Computed values

Task: estimate the transition-state theory on rev-vdW-DF2//r2SCAN+rVV10 result for the reaction WOCl4 → WOCl4* (between the inhibitors) at a full inhibitor layer of butanethiol (bound by BuSH → C4H9S* + ½ H2; 6.1 per nm²), less one molecule per cell, on clean (110) facet of W (1.48 nm² cell, gas at 10 Pa) (remark: not checked against measurements; a lower path may exist; from a constrained structure, not a true saddle; its electronic state is in doubt; the inhibitors move aside, over an unknown barrier; the reference layer relaxed to a lower form; the top may be a constrained point on the way into the layer; with estimated vibrations).
Answer: lg(k_rev/s⁻¹), T = 400 °C 4.0 and log10 γ (γ = reaction probability per collision) at 400 °C -0.5

Task: estimate the r2SCAN+rVV10 result for HfCl4 adsorbed on a full inhibitor layer of aniline (bound by aniline + NH2* → C6H6N* + NH3; 3.8 per nm²) on (001)-oriented monoclinic HfO₂ with an aminated surface of 3.8 NH₂ bridges and 3.8 OH bridges per nm² (1.06 nm² cell) (remark: not checked against measurements; the slab has a lower form).
Answer: molecular ΔE_ads (negative for binding) -0.87 eV

Q: What does transition-state theory on optB88-vdW//r2SCAN+rVV10 give for the reaction ZrCp(NMe2)3 → Zr(C5H5)(NMe2)2* + NMe2* (ZrCp(NMe2)3 = (cyclopentadienyl)tris(dimethylamido)zirconium) at a full inhibitor layer of butanethiol (bound by BuSH → C4H9S* + ½ H2; 5.6 per nm²), less one molecule per cell, on pristine TiN(100) (1.78 nm² cell, gas at 10 Pa) (remark: not checked against measurements; from a constrained structure, not a true saddle; its electronic state is in doubt; the final products' energy is unknown; the inhibitors move aside, over an unknown barrier; the reference layer relaxed to a lower form; with estimated vibrations)?
A: The log10 of the net rate per site in s⁻¹ at 150 °C, for this reaction in the absence of competing ones is -64.6, the log10 of the net rate per site in s⁻¹ at 250 °C, for this reaction in the absence of competing ones is -53.6 and the log10 of the net rate per site in s⁻¹ at 350 °C, for this reaction in the absence of competing ones is -46.1.

Task: estimate the transition-state theory on optB88-vdW//r2SCAN+rVV10 result for the reaction C4H11O2Si* + H2 → C4H12O2Si + H* at a full inhibitor layer of butyltrihydroxysilane (bound by Si(nBu)(OH)3 + H* → SiC4H11O2* + H2O; 2.8 per nm²) on a-SiO₂ (4.1 OH/nm²) (1.45 nm² cell, gas at 10 Pa) (remark: r2SCAN+rVV10 missed its lab check on layers' densities and losses; one patch of a glass that a learned potential made; the slab has a lower form).
Answer: log10 of the net rate per site in s⁻¹ at 150 °C, for this reaction in the absence of competing ones -28.1, log10 of the net rate per site in s⁻¹ at 250 °C, for this reaction in the absence of competing ones -22.2, log10 of the net rate per site in s⁻¹ at 350 °C, for this reaction in the absence of competing ones -18.2 and log10 of the net rate per site in s⁻¹ at 450 °C, for this reaction in the absence of competing ones -15.3